Simulation summary

| Crystal | Symmetry | Method | Remark | Mixing energy relative to La₂Pd₂PAsO₂ and La₂Pt₂PAsO₂ in the P4mm structure [meV/atom] |
|---|---|---|---|---|
| La4PdPt3P2As2O4 | Fmm2 | r²SCAN | doubtful: the cell and its end members may not have kept one structure | -6.725 |